HSE06 on r2SCAN+rVV10 geometries gives zinc blende Zn0.67Mg0.33O with Y on 4.17% of the cation sites and compensating vacancies on 2.08% of the cation sites (stress-free, one quasi-random Zn29Mg16Y2O48 cell) (remark: not checked against measurements) an energy relative to the wurtzite phase of 50.2 meV per formula unit.
HSE06 on r2SCAN+rVV10 geometries predicts that zinc-blende-type GaN alloyed with Ti, with cation-site fractions of 12.5% Ti and 4.17% compensating vacancies (stress-free, one quasi-random Ga40Ti6N48 cell) (remark: not checked against measurements) has an energy relative to the wurtzite phase of 43.8 meV per formula unit.
GGA-PBEsol gives Y-doped rocksalt Ga$_{0.75}$Sc$_{0.25}$N with 2.08% of the cation sites substituted (stress-free, one quasi-random Ga35Sc12YN48 cell) (remark: the same calculation in r2SCAN+rVV10 missed its lab check) an energy relative to the wurtzite phase of 428.8 meV per formula unit.
r2SCAN+rVV10 gives GaN with 37.5% cation-site Sc doping in the layered-hexagonal (h-BN-type) phase, layers held planar (stress-free, one quasi-random Ga30Sc18N48 cell) (remark: not checked against measurements) an energy relative to the wurtzite phase of 166.1 meV per formula unit.
GGA-PBEsol gives zincblende AlN with 16.7% In cation substitution (stress-free, one quasi-random Al40In8N48 cell) (remark: not checked against measurements) an energy relative to the wurtzite phase of 13.3 meV per formula unit.
HSE06 on r2SCAN+rVV10 geometries predicts that ZnO with 33.3% cation-site Sr doping in the layered-hexagonal (h-BN-type) phase, layers held planar (stress-free, one quasi-random Zn32Sr16O48 cell) (remark: not checked against measurements) has an energy relative to the wurtzite phase of 129.3 meV per formula unit.
LDA predicts that zincblende Ga$_{0.75}$Sc$_{0.25}$N with 2.08% In cation substitution (stress-free, one quasi-random Ga35Sc12InN48 cell) (remark: not checked against measurements) has an energy relative to the wurtzite phase of 48.3 meV per formula unit.
HSE06 on r2SCAN+rVV10 geometries gives NaCl-type GaN with 8.33% Ca and 8.33% Si substitution on the cation sublattice (stress-free, one quasi-random Ga40Ca4Si4N48 cell) (remark: the same calculation in r2SCAN+rVV10 missed its lab check) an energy relative to the wurtzite phase of 772.0 meV per formula unit.
r²SCAN predicts that layered hexagonal (held flat) AlN with B on 25% of the cation sites, with the dopants confined to every second basal plane (stress-free, Al36B12N48 cell) (remark: not checked against measurements) has an energy relative to the wurtzite phase of 324.6 meV per formula unit.
HSE06 on r2SCAN+rVV10 geometries gives Be/O co-doped Al$_{0.75}$Sc$_{0.25}$N (4.17% Be on metal sites, 4.17% O on anion sites) constrained to the flat-layered hexagonal geometry (stress-free, one quasi-random Al34Sc12Be2N46O2 cell) (remark: not checked against measurements) an energy relative to the wurtzite phase of 121.5 meV per formula unit.
LDA gives zinc-blende-type Al$_{0.67}$Sc$_{0.33}$N alloyed with Ge, with cation-site fractions of 18.8% Ge and 6.25% compensating vacancies (stress-free, one quasi-random Al20Sc16Ge9N48 cell) (remark: not checked against measurements) an energy relative to the wurtzite phase of 100.3 meV per formula unit.
HSE06 on r2SCAN+rVV10 geometries gives GaN:Zn,Ti (16.7 and 16.7 cat%, respectively), layered hexagonal structure with the layers fixed flat (stress-free, one quasi-random Ga32Zn8Ti8N48 cell) (remark: not checked against measurements) an energy relative to the wurtzite phase of 312.4 meV per formula unit.